According to optPBE-vdW, chromium gallium sulfide (CrGaS₃) [Cmc2₁, orthorhombic] has an energy of formation of -0.82 eV/atom. According to DFT-HSE06, GeBi₄STe₆ [P3̄m1, trigonal] (remark: doubtful: it includes the strain energy of another functional's geometry) has an energy of formation of -0.23 eV/atom. At the optB88-vdW level, TlCdInI₅Br [P1, triclinic] shows an energy of formation of -0.90 eV/atom. At the vdW-DF-cx level, lanthanum nickel silicide (LaNi₂Si) [Pmmn, orthorhombic] (remark: doubtful: it includes the strain energy of another functional's geometry) shows an energy of formation of -0.65 eV/atom. At the DFT-PBEsol level, MgIr2ZnGa2 [P-3m1] shows an energy of formation of -0.33 eV/atom. At the r2SCAN+rVV10 level, SnPt₂S₂Se₄ [C2/m, monoclinic] shows an energy of formation of -0.51 eV/atom. According to SOGGA11, scandium zirconium carbide (ScZr₃C) [Pm3̄m, cubic] has an energy of formation of -0.42 eV/atom. At the DFT-HSE06 level, intermetallic Ca₂Pd₂Ag [Immm, orthorhombic] (remark: doubtful: it includes the strain energy of another functional's geometry) shows an energy of formation of -0.67 eV/atom. At the PBEsol+D3(BJ) level, Al₅As₄Sb [I4̄m2, tetragonal] (remark: doubtful: it includes the strain energy of another functional's geometry) shows an energy of formation of -0.30 eV/atom. At the WC level, intermetallic Ti₃TaSn₂ [P3̄m1, trigonal] shows an energy of formation of -0.36 eV/atom. At the DFT-HSE06 level, intermetallic Ta₄MnCo [I422, tetragonal] shows an energy of formation of 0.28 eV/atom. At the MACE-MPA-0 (machine-learned potential) level, Rb2SrOsO6 [Fm-3m] shows an energy of formation of -1.80 eV/atom. According to DFT-PBEsol, YScCSe [P6̄m2, hexagonal] has an energy of formation of -1.20 eV/atom. According to DFT (LDA), intermetallic MoIrNiZn [I4̄m2, tetragonal] has an energy of formation of -0.14 eV/atom. According to DFT-r2SCAN, cadmium zinc sulfide (CdZn₂S₃) [Imm2, orthorhombic] has an energy of formation of -0.91 eV/atom. According to DFT-r2SCAN, LaScO₂Te [I4mm, tetragonal] has an energy of formation of -3.08 eV/atom.